First-principles data

Crystal, Space group, System, Theory, Density of states within about 0.2 eV of the Fermi level [states/eV per atom]
(010)-oriented ordered NiGe0.5Si0.5 surface, "P21/m, No. 11", 6.8 Å thick film, PW91, 0.446
RuZnB4, Pmm2, "(110) surface, 9.8 Å film", DFT (PBEsol), 0.252
hcp Cu, P63/mmc, "(11-20) surface, 6.4 Å film", DFT (PBE), 0.343
PdPtTe2, "P-3m1, No. 164", -, DFT (PBE), 0.511
(010)-oriented PtNiGe2 surface, "P21/c, No. 14", 14.8 Å thick film, DFT (r2SCAN), 0.360
(010)-oriented PbSi2Ge3 surface, "Imm2, No. 44", 18.3 Å thick film, DFT (r2SCAN), 0.151
(110)-oriented CuPt surface, "P4/mmm, No. 123", 5.9 Å thick film, DFT (PBE), 1.010
(11-20)-oriented CuZn surface, "R-3m, No. 166", 6.6 Å thick film, PBE+D3, 0.377